Task: estimate the HSE06 hybrid DFT result for the point defect V_S^{0} (site 3 of 6) in Cd2ZnS3 in #8 (supercell of 36 atoms).
Answer: theoretical widest gap near the Fermi level 2.265 eV and theoretical gap between filled and empty levels 2.265 eV

Task: estimate the HLE16 result for the SrCuNiF6 (100) surface in #5 (8.1 Å thick film).
Answer: magnetic moment 0.33 μB per atom

Q: What does GGA-PBEsol give for the point defect Cd_Al^{0} in CuCdAlS3 in #8 (36-atom host supercell, chemical potentials taken from the elemental phases)?
A: The formation energy is 1.71 eV.

Task: estimate the DFT-LDA result for the SrMgZn2 (11-20) surface in #166 (4.6 Å thick film).
Answer: density of states within about 0.2 eV of the Fermi level 0.698 states/eV per atom